Crystal & Space group & Method & Atomic volume [Å3/atom] \\
\hline
MnSi₅Th₃ & P6/mmm, hexagonal & r2SCAN & 20.5 \\
Ca₂O₁₂Zr₅ & P-1, triclinic & r2SCAN & 12.7 \\
LiMgO₁₆Sn₂Ta₃W & P1, triclinic & r2SCAN & 11.4 \\
FeTcZr₂ & Fm-3m, cubic & r2SCAN & 16.9 \\
Ba₄Ir₂O₉ & P321, trigonal & r2SCAN & 16.7 \\
NbRbTe₂ & P6₃/mmc, hexagonal & r2SCAN+rVV10 & 29.1 \\
As₂Ba₂La₃S₃ & I4/mmm, tetragonal & r2SCAN & 30.1 \\
CuPt₅ & Cmmm, orthorhombic & r2SCAN & 14.7 \\